Calculated properties

* the aqueous cleavage of the Si-O bond of Si(OSiH3)2(CH3)-OSiH3 (a cluster model of a low-k organosilicate) by HF2⁻ with NH4⁺, 3 further explicit waters, etchant at 1 mol/L, its parts already together, associative path: ωB97M-V/SMD//B3LYP-D4 (remark: this method missed its lab check) gas-phase electronic contribution to the activation free energy at 25 °C -13.3 kJ/mol, implicit solvation term in ΔG‡ (25 °C) 5.7 kJ/mol, ZPE correction to the activation free energy at 25 °C 10.7 kJ/mol, thermal enthalpy contribution to the Gibbs free energy of activation at 25 °C -2.4 kJ/mol, ΔG‡ − ΔH‡ at 25 °C (entropic term, −TΔS‡) 62.2 kJ/mol
* HF attack on an In(OH)₂(H₂O)-NHIn(OH)₂(H₂O) cluster representing InN with In–N bond rupture in aqueous medium, 3 additional explicit water molecules, 1 M etchant, pathway in which the metal first binds the incoming group: ωB97M-V/SMD//B3LYP-D4 (remark: this method missed its lab check; the metal has fewer neighbors than in many solids, so may react far more easily than its film; the metal may hold too few waters; ωB97M-V's barriers on metals are below measured ones; forms with a further bridge, which can be much lower, were left out) gas-phase electronic contribution to the activation free energy at 25 °C 69.2 kJ/mol, implicit solvation term in ΔG‡ (25 °C) -12.1 kJ/mol, ZPE correction to the activation free energy at 25 °C -1.5 kJ/mol, thermal enthalpy contribution to the Gibbs free energy of activation at 25 °C -2.8 kJ/mol, ΔG‡ − ΔH‡ at 25 °C (entropic term, −TΔS‡) 5.3 kJ/mol
* the aqueous cleavage of the Y-O bond of YCl2(H2O)-OY(OH)2(H2O) (a cluster model of Y2O3) by HF with H3O⁺, 3 further explicit waters, etchant at 1 mol/L, its parts already together, a path on which the metal first binds the new group: ωB97M-V/SMD//B3LYP-D4 (remark: this method missed its lab check; the metal has fewer neighbors than in many solids, so may react far more easily than its film; the metal may hold too few waters; ωB97M-V's barriers on metals are below measured ones; forms with a further bridge, which can be much lower, were left out) gas-phase electronic contribution to the activation free energy at 25 °C 95.3 kJ/mol, implicit solvation term in ΔG‡ (25 °C) -52.8 kJ/mol, ZPE correction to the activation free energy at 25 °C -7.3 kJ/mol, thermal enthalpy contribution to the Gibbs free energy of activation at 25 °C 0.0 kJ/mol, ΔG‡ − ΔH‡ at 25 °C (entropic term, −TΔS‡) -0.2 kJ/mol